Calculated properties

CdSbAsO5 in P-1
functional: HSE06
photon energy at which the absorption coefficient reaches 10 μm⁻¹: 4.732 eV
reflectivity at 589 nm: 11.19 %
n at 589 nm: 2.006
Im(ñ) at 589 nm: 0.000
n at 193 nm: 2.189
Im(ñ) at 193 nm: 0.797

RbMgBO3 in P213, neutral B interstitial, 24-site supercell
functional: PBEsol
photon energy at which the absorption coefficient reaches 10 μm⁻¹: 4.592 eV
reflectivity at 589 nm: 8.388 %
n at 589 nm: 1.815
Im(ñ) at 589 nm: 0.014
n at 193 nm: 1.906
Im(ñ) at 193 nm: 0.295

AgGaP2SeS5 in P1
functional: r2SCAN+D3(BJ)
photon energy at which the absorption coefficient reaches 10 μm⁻¹: 2.921 eV
reflectivity at 589 nm: 24.91 %
n at 589 nm: 2.977
Im(ñ) at 589 nm: 0.207
n at 193 nm: 2.499
Im(ñ) at 193 nm: 1.661

CsNa2AgO2 (cesium sodium silver oxide) in Fmmm
functional: PBEsol
remark: doubtful: it relaxed to a cell whose proportions differ from the given one's by over 8%
photon energy at which the absorption coefficient reaches 10 μm⁻¹: 2.920 eV
reflectivity at 589 nm: 16.37 %
n at 589 nm: 2.359
Im(ñ) at 589 nm: 0.001
n at 193 nm: 0.942
Im(ñ) at 193 nm: 1.006